We ran HSE12s on PdNb2S4Se2 (space group C2/m) and found that its density of states within about 0.2 eV of the Fermi level is 0.144 states/eV per atom. When Mo2GaC MAX phase (space group P63/mmc) is calculated with TASK, the density of states within about 0.2 eV of the Fermi level is 0.506 states/eV per atom.